At the r²SCAN level, CoNiSi2 (P4mm) shows a formation energy per atom of -0.36 eV per atom.
According to r²SCAN, MgGaAlSeSTe2 (P1) has an avg. distance from S to its 3 NNs of 2.357 Å.
At the HSE level, Sr5Ca3N4Se (Cm) shows a mean atomic volume of 25.6 A^3/atom.
At the GGA-PBEsol level, Ir4NiPd3Si4 (I-42m) shows a C33 of 387.0 GPa, a C44 of 50.97 GPa, a VRH Poisson's ratio of 0.390, a speed of sound (longitudinal, polycrystalline) of 4.781 km/s, a speed of sound (shear waves, polycrystal) of 2.033 km/s and a Debye temperature from elastic wave velocities of 286.6 K.
According to r2SCAN+D3(BJ), SbNSe (P21/c) (remark: doubtful: it relaxed to a cell whose proportions differ from the given one's by over 8%) has a conduction-band effective mass of 0.84 m0.
At the r²SCAN level, BaLuO6I (P312) (remark: without LO-TO splitting) shows a highest phonon wavenumber at q = 0 (without LO–TO splitting) of 691 cm-1.
According to r²SCAN, Hf4Nb4AlIn (Cmmm) has a formation energy per atom of -0.16 eV per atom.
According to LDA, In2SnTe (I-42d) (remark: without LO-TO splitting) has a highest phonon wavenumber at q = 0 (without LO–TO splitting) of 199 cm-1.
At the r²SCAN level, VCrC (P3m1) (using the HfCrC cell parameters) (remark: doubtful: the cells may be in different spin or electronic states, so their differences needn't come from the stated change) shows a ⟨dNN⟩ of 2.044 Å.
At the Stillinger-Weber (force field) level, ordered Hg0.75Zn0.25Se (R3m) (under biaxial strain of +1% in the (11-20) plane) shows a strain-induced change in total energy of 1.411 meV per atom and an avg. in-plane stress (+ = tension) of 0.853 GPa.
At the WC level, CrAu3 (Pm-3m) (remark: not the ground state) shows a net magnetization of 0.00 μ_B/atom.
According to GGA-PBEsol, Ag4SiGeS6 (Cm) (remark: doubtful: it relaxed to a cell whose proportions differ from the given one's by over 8%) has a formation energy per atom of -0.29 eV per atom.